formula, space group, theory, n-type power factor anisotropy at 600 K (best-axis peak over worst-axis value at the same doping), "thermoelectric power factor (PF) anisotropy ratio, best/worst axis, with hole doping optimised for the best axis (T = 600 K)", hole complexity factor at 600 K and p = 10²¹ cm⁻³
ordered Cd0.8Zn0.2S, No. 160, "Boltzmann transport at a constant relaxation time (r2SCAN's bands fitted to HSE06's, with spin-orbit coupling)", 1.1, 1.8, 1.9